First-principles data

Al on Mo's site in a stack of monoclinic HfO2(010) between Mo(110) electrodes, in the electrode's outer plane at interface 1, at a site bonded to 10 Mo + 1 O, 9.4×10¹³ per cm² by r²SCAN (remark: one site in one model; not checked against measurements) -> formation energy at the electrode's Fermi level (against fcc Al and bcc Mo) -0.93 eV
amorphous-phase InGaZnO₄, H atom (neighbours Zn at 1.87 Å (which has 3 O), In at 1.87 Å (4 O); nearest O at 2.81 and 2.85 Å) at an O vacancy holding one H (charge +1; as H on metal; the missing O was bonded to 2 In and 2 Zn; nearest metals Zn at 1.9 Å, In at 2.0 Å, In at 2.4 Å, Zn at 2.5 Å and Zn at 3.8 Å) by HSE06 on r2SCAN geometries (remark: such values missed their lab check, which had only other elements; a learned potential made the glass) -> ²H quadrupole coupling constant C_Q 0.061 MHz, asymmetry parameter η of the electric field gradient tensor 0.08
the aqueous cleavage of the Ga-N bond of [Ga(OH)3-NH2]⁻ (a cluster model of GaN in an alkali) by F⁻, 3 further explicit waters, etchant at 1 mol/L, a path on which the metal first binds the new group by ωB97M-V/SMD//B3LYP-D4 (remark: this method missed its lab check; continuum solvation is poor at so high a charge; includes the metal's uptake of water; the metal may hold too few waters) -> ΔG of the reactant complex vs. separated reactants (25 °C) 8.6 kJ/mol, G(TS1) − G(separated reactants) for Ga–F formation at 25 °C 47.5 kJ/mol, relative Gibbs energy ΔG of the intermediate (bond uncleaved, incoming non-water group bound to the metal, 25 °C, separated reactants as zero) 27.8 kJ/mol, free energy of the second transition state (Ga–N bond breaking) relative to the isolated reactants at 25 °C 36.0 kJ/mol, G_rel of the product complex (25 °C, reference: infinitely separated reactants) 12.7 kJ/mol
the aqueous equilibrium [NbO(OH)3(H2O)2] + Cl⁻ + H⁺ ⇌ [NbOCl(OH)2(H2O)2] + H2O by PBE0-D3(BJ)/SMD//B3LYP-D4 with no outer waters and a literature proton hydration energy (remark: not checked against measurements, and ωB97M-V/SMD's mean absolute error on binding constants is 8.1 log units) -> logarithm of the equilibrium constant (log_10 K) at 25 °C 10.0
bare β-Si3N4(10-10), etch step PF3(g) → F (on 1 Si) + PF2 (on 1 N), with the surface's N-Si and N-Si parted (PF3 breaking its P-F bond), 1.32 nm² cell by HSE06-D3(BJ)//r2SCAN+rVV10 -> theoretical Eg of the thin slab before reaction, surface states included 2.74 eV, E_HOMO (slab, before reaction, vs. vacuum) -5.70 eV, LUMO level of the slab before the etch step (E_vac = 0) -2.96 eV, theoretical electronic gap of the thin slab model with surface-bound products, counting surface states 2.94 eV
a-SiO₂ (4.1 OH/nm²), reaction [C4H9O3P]H* + Hf(NEtMe)4 → [C4H9O3P]Hf(NEtMe)3* + HNEtMe (Hf(NEtMe)4 = tetrakis(ethylmethylamido)hafnium) at a full inhibitor layer of butylphosphonic acid (bound by BuPO3H2 + OH* → PC4H10O3* + H2O; 3.4 per nm²), 1.45 nm² cell, gas at 10 Pa by transition-state theory on optB88-vdW//r2SCAN+rVV10 (remark: not checked against measurements; a chelated product may be lower; from a constrained structure, not a true saddle; one patch of a glass that a learned potential made; the slab has a lower form; the top may be a constrained point on the way into the layer; with estimated vibrations) -> log10 of the net turnover frequency in s⁻¹ at 150 °C, neglecting competing reactions -1.6, log10 of the net turnover frequency in s⁻¹ at 250 °C, neglecting competing reactions -2.7, log10 of the net turnover frequency in s⁻¹ at 350 °C, neglecting competing reactions -3.5
Ti(CH3CH(CH3)O)4 adsorbed on N/Ti-terminated TiN(100) by rev-vdW-DF2 -> closest Ti(ads)–N(surf) contact 1.91 Å, nearest-neighbor distance from adsorbate Ti to surface Ti 2.92 Å, closest O(ads)–Ti(surf) contact 2.10 Å, intra-adsorbate C–C bond length 1.53 Å, intramolecular Ti–O bond length of the adsorbed species 2.01 Å, largest C-O bond length inside the adsorbate 1.43 Å
Cu(111) (clean surface), bis(cyclopentadienyl)ruthenium adsorbed on a full inhibitor layer of pyridine (bound by pyridine → C5H4N* + ½ H2; 4.7 per nm²), less one molecule per cell,, 1.48 nm² cell, gas at 10 Pa by transition-state theory on rev-vdW-DF2//r2SCAN+rVV10 (remark: not checked against measurements; with estimated vibrations) -> log10(θ) at adsorption-desorption equilibrium for the intact molecule, 250 °C, reactions ignored -8.1
germanium-doped GaAs (F-43m) with a dopant concentration of 6.9×10²⁰ atoms/cm³ (3.12% of the arsenic replaced), periodic array of neutral dopants, at the undoped r2SCAN lattice, no spin-orbit coupling by HSE06 on r2SCAN geometries (remark: this method missed its lab check) -> blue shift of the absorption edge 0.358 eV, hole optical mass 0.396 m_e, bare plasma frequency ωp 1.55 eV
Ru (space group P63/mmc), Re on Ru's site at the coherent twin boundary on (10-12) by r²SCAN -> Q_Bader of Re on the tighter site of the fault plane 0.36 e, distance from Re to its nearest atom, on the tighter site in the fault plane 2.527 Å, Q_Bader(Re), far from the fault 0.35 e, shortest bond length of Re in the bulk-like region away from the fault 2.635 Å, V_rel (far from the fault) 1.1 Å^3
ZnEt2 adsorbed on chlorinated rutile TiO2(110), with 2.6 terminal Cl and 2.6 bridging Cl per nm², coverage 0.87 per nm², intact by ωB97M-V//r2SCAN+rVV10 (remark: not checked against measurements; depends on the slab's thickness; at best metastable, as a reacted form is lower in r2SCAN+rVV10) -> adsorption energy, defined as E(adsorbate/surface) − E(surface) − E(free adsorbate) -1.03 eV
RuO₄/RuAl(100) (Al termination, CH₃ precoverage 6.5 nm⁻²), 1.07 nm² cell by rev-vdW-DF2 (remark: the surface itself rearranges; the layer rearranges into a higher form than its reference, and a lower one may exist) -> closest Ru(ads)–Al(surf) contact 2.41 Å, nearest-neighbor distance from adsorbate Ru to surface Ru 2.57 Å, closest O(ads)–Al(surf) contact 1.82 Å, closest O(ads)–Ru(surf) contact 2.16 Å, largest Ru-O bond length inside the adsorbate 2.15 Å
amorphous In-Ga-Zn-O (In:Ga:Zn = 2:1:1), O atom (bonded to 1 In, 1 Ga and 2 Zn at 1.89 to 2.14 Å), defect-free, quenched sample 6 by HSE06 on r2SCAN geometries (remark: such values missed their lab check; a learned potential made the glass) -> electric quadrupole coupling constant C_Q of the O-17 nucleus 4.61 MHz
4H-CSi, substitutional zirconium on the carbon site (ZrC), 4H polytype, quasi-cubic (k) C site, charge +2, Zr relaxed off the site, no free-carrier scattering, 1e20 defects/cm³, averaged over directions by r2SCAN + T-matrix and Boltzmann transport (remark: this method missed its lab check on dopants that give free carriers; the defect's scattering is probably a little low) -> κL (300 K, defect IFC perturbation only) 162 W m⁻¹ K⁻¹
decomposition of surface-bound CCO to surface-bound C2 and oxygen adatom on Ir(211) by rev-vdW-DF2 (remark: not checked against measurements) -> reaction energy with each species adsorbed separately -0.37 eV
gas-phase dissociative ionization e⁻ + HfCl3(OSiMe3) → HfCl3⁺ + OSiMe3 + 2 e⁻ by B2GP-PLYP-D3(BJ)//ωB97X-D3(BJ) (remark: not checked against measurements) -> minimum energy thermochemically required for the reaction at 0 K 14.11 eV
reaction of H₃PO₄ with Si(OH)₃–OGe(OH)₃ (model compound for oxidized SiGe) that cleaves the Si–O linkage in aqueous solution, 3 further explicit waters, etchant at 1 mol/L, associative path by r2SCAN-D4/SMD//B3LYP-D4 (remark: this method missed its lab check) -> ΔG of the reactant complex vs. separated reactants (25 °C) -2.0 kJ/mol, G(TS1) − G(separated reactants) for Si–O formation at 25 °C 52.6 kJ/mol, free energy of the adduct intermediate relative to the isolated reactants at 25 °C 35.2 kJ/mol, ΔG_TS2 (Si-O breaking + H transfer, T = 25 °C, relative to the free reactants) 46.0 kJ/mol, G_rel of the product complex (25 °C, reference: infinitely separated reactants) 7.5 kJ/mol
the gas-phase reaction Si(OH)(OMe)3 → Si(OMe)3 + OH by a collision-limit estimate on ωB97M(2)//PBE0-D3(BJ) (remark: not checked against measurements) -> upper bound on log10(k∞/s⁻¹) at 200 °C -45.3, upper bound on log10(k∞/s⁻¹) at 300 °C -34.3, upper bound on log10(k∞/s⁻¹) at 400 °C -26.5
bare W(110), reaction [CH3S]* + Mo(CO)6 → [CH3S]Mo(CO)5* + CO at a full inhibitor layer of methanethiol (bound by MeSH → CH3S* + ½ H2; 8.1 per nm²), 1.48 nm² cell by optB88-vdW//r2SCAN+rVV10 (remark: not checked against measurements; a higher saddle may lie on the way; from a constrained structure, not a true saddle) -> energy of the transition state with respect to the separated reactants 2.53 eV, Ea from the adsorbed state 3.05 eV
bare Mo(110) versus amorphous Si3N4 with 4.3 NH2 and 4.3 NH per nm², initial uptake of bis(ethylbenzene)molybdenum after the inhibitor pyridine (100 Pa; a layer with a one-molecule gap in each cell wherever it stays), precursor at 10 Pa by transition-state theory on r2SCAN+rVV10 (no better than guessing on published processes) (remark: this method missed its lab check on sticking probabilities; first steps on ideal surfaces, not a film's selectivity; one patch of a glass that a learned potential made; the slab has a lower form; this approach missed its lab check on selectivity; uptake on Mo(110) is rough; uptake on Si3N4 is rough) -> log10 of the relative uptake rate on Mo(110) versus Si₃N₄ at 150 °C 1.1, log10 of the relative uptake rate on Mo(110) versus Si₃N₄ at 250 °C 1.0, log10 of the relative uptake rate on Mo(110) versus Si₃N₄ at 350 °C 1.0
hydrogenated amorphous silicon carbide (SiC:H) with 42% H (modelled as Si40C44H60), reaction Si-H + HF → Si-F + H2 of one molecule with one Si-H bond, mean over 3 typical bonds by PBE0-D3(BJ) on r2SCAN+rVV10 geometries (remark: the same calculation in r2SCAN+rVV10 missed its lab check on reaction energies; the glass is a bond-switching model) -> reaction energy ΔE (from the isolated molecule and bare glass, byproduct released as gas, negative if favorable) -1.11 eV
amorphous In-Ga-Zn-O (In:Ga:Zn = 1:2:1), Ga atom (neighbours O at 1.82, 1.88 and 1.92 Å; nearest metal Zn at 3.17 Å; 1.9 Å from the defect) with the most spin in its sphere at an O vacancy (charge +1; the missing O was bonded to 1 In, 1 Ga and 1 Zn; nearest metals Ga at 1.9 Å, Zn at 2.3 Å, In at 2.5 Å, Ga at 3.2 Å and Zn at 3.2 Å) by r²SCAN (remark: a learned potential made the glass; this form is never the stable one in HSE06) -> Ns↑ − Ns↓ in the atom's PAW sphere 0.105 electrons, p-orbital spin population in the atom's PAW sphere 0.085 electrons, d-orbital spin population in the atom's PAW sphere 0.008 electrons
gas-phase ion-pair formation e⁻ + SnCl2(NMe2) → SnCl2⁻ + NMe2⁺ + e⁻ by PBE0-D3(BJ)//ωB97X-D3(BJ) (remark: not checked against measurements; a ground state's spin is unsure; the ion is taken intact, though it has a lower isomer) -> minimum energy thermochemically required for the reaction at 0 K 8.13 eV
CoAl intermetallic (space group Pm3̄m), Cl trapped at a vacancy of Co by RPBE on rescaled r2SCAN geometries (remark: not checked against measurements; run without spin, though r2SCAN would give the crystal moments; the small cell strains the interstitial, raising its energy) -> log10 of the vacancy-to-host-atom ratio at which half of the chlorine is trapped at 100 °C -48.4, log10 of the vacancy-to-host-atom ratio at which half of the chlorine is trapped at 400 °C -27.3, log10 of the vacancy-to-host-atom ratio at which half of the chlorine is trapped at 800 °C -17.5